First-principles data

rev-vdW-DF2 predicts that the Ru(acac)3 adsorbate on the (10-15) face of Ru bearing an adlayer of 5.9 aluminum atoms per square nanometer (1.69 nm² cell, acac: acetylacetonate) has a longest C-O bond length in the adsorbate of 1.46 Å and a longest C-H bond length in the adsorbate of 1.16 Å.